Computed values

PBEsol on r2SCAN+rVV10 geometries gives a hexagonal wurtzite Al0.86B0.14N(0001) slab between the N-terminated (111) surfaces of two TiN electrodes shorted together (8 cation monolayers, zigzag-chain minority-cation order, rs-TiN epitaxially strained to the film, single-domain state) (remark: the same calculation in r2SCAN+rVV10 missed its lab check; an electrode reconstructed; an interface reacted; includes any change in the interface's bonding) a ΔΦB for electrons (P away from electrode − P toward electrode) of 0.04 eV.